When ScY2La3 (Cmmm) is calculated with r²SCAN, the average partial charge on lanthanum by Bader partitioning is 0.23 e, the average partial charge on yttrium by Bader partitioning is 0.05 e and the average partial charge on scandium by Bader partitioning is -0.81 e. When Ga9In2Mg (P4/mmm) is calculated with r²SCAN, the average partial charge on magnesium by Bader partitioning is 1.57 e, the average partial charge on indium by Bader partitioning is 0.25 e and the average partial charge on gallium by Bader partitioning is -0.23 e. We ran r²SCAN on Bi3Ir2Mg8 (Cmmm) and found that its average partial charge on magnesium by Bader partitioning is 1.50 e, its average partial charge on iridium by Bader partitioning is -3.82 e and its average partial charge on bismuth by Bader partitioning is -1.44 e. We ran r²SCAN on Fe2La3Si2N3 (I4/mmm) and found that its average partial charge on lanthanum by Bader partitioning is 1.76 e, its average partial charge on iron by Bader partitioning is -0.02 e, its average partial charge on silicon by Bader partitioning is 0.36 e and its average partial charge on nitrogen by Bader partitioning is -1.99 e. When Ag12Te6Se (R-3) is calculated with r²SCAN, the average partial charge on silver by Bader partitioning is 0.19 e, the average partial charge on tellurium by Bader partitioning is -0.28 e and the average partial charge on selenium by Bader partitioning is -0.63 e. We ran r2SCAN+rVV10 on Ni2Y5Te2 (Cmcm) and found that its average partial charge on yttrium by Bader partitioning is 1.35 e, its average partial charge on nickel by Bader partitioning is -1.77 e and its average partial charge on tellurium by Bader partitioning is -1.61 e. We ran r2SCAN+rVV10 on Cu2PdTe6 (P-31m) and found that its average partial charge on copper by Bader partitioning is 0.19 e, its average partial charge on palladium by Bader partitioning is -0.18 e and its average partial charge on tellurium by Bader partitioning is -0.03 e. When Ru2MgGe2 (P4/mbm) is calculated with r²SCAN, the average partial charge on magnesium by Bader partitioning is 1.61 e, the average partial charge on ruthenium by Bader partitioning is -0.75 e and the average partial charge on germanium by Bader partitioning is -0.06 e. We ran r²SCAN on Mg8In2Ga (C2/m) and found that its average partial charge on magnesium by Bader partitioning is 1.02 e, its average partial charge on indium by Bader partitioning is -2.44 e and its average partial charge on gallium by Bader partitioning is -3.29 e. We ran r²SCAN on Y2Fe2Ni15 (R-3m) and found that its average partial charge on yttrium by Bader partitioning is 1.75 e, its average partial charge on iron by Bader partitioning is 0.41 e and its average partial charge on nickel by Bader partitioning is -0.29 e. We ran r²SCAN on AlRh2Y (Fm-3m) and found that its average partial charge on yttrium by Bader partitioning is 1.62 e, its average partial charge on rhodium by Bader partitioning is -1.43 e and its average partial charge on aluminum by Bader partitioning is 1.24 e. We ran r²SCAN on RhMgLa2O6 (P-1) and found that its average partial charge on lanthanum by Bader partitioning is 2.15 e, its average partial charge on magnesium by Bader partitioning is 1.75 e, its average partial charge on rhodium by Bader partitioning is 1.59 e and its average partial charge on oxygen by Bader partitioning is -1.27 e.